PtAu3Pd2Cu6 (I4mm, No. 107) by DFT-r2SCAN => density of states within about 0.4 eV of the Fermi level 0.347 states/eV per atom, energy of mixing from Pt2PdCu3 and Au2PdCu3 in the P4/mmm structure -8.526 meV/atom
Pt2B (P63/mmc, No. 194), Hf substitutional on Pt (HfPt), 2.78% Hf-doped by DFT-PBEsol => density of states within about 0.4 eV of the Fermi level 0.462 states/eV per atom